Compound; Case; Theory; Remark; Result
surface formed by adsorbing HF on bare GaN(10-10) at an areal density of 9.1 nm⁻²; surface unit cell of 0.99 nm²; r2SCAN+rVV10; "a rebuilt layer, which a real surface needn't reach; from a provisional projection"; "back-bond strength as mean ICOHP before modification, N–Ga bonds that stay intact at surface N bonding to 1 added H -7.05 eV; mean ICOHP of remaining nitrogen–gallium back bonds after the modification at surface N attached to 1 added H -5.72 eV"
β-Ga2O3(010) prehydroxylated to 5.8 terminal and 5.8 bridging OH per nm² and then covered with 5.8 adsorbed HCl per nm²; surface unit cell of 1.37 nm²; r2SCAN+rVV10; "a rebuilt layer, which a real surface needn't reach; from a provisional projection"; "back-bond strength as mean ICOHP before modification, O–Ga bonds that stay intact at surface O bonding to 1 added H -5.25 eV; mean ICOHP of remaining oxygen–gallium back bonds after the modification at surface O attached to 1 added H -4.99 eV"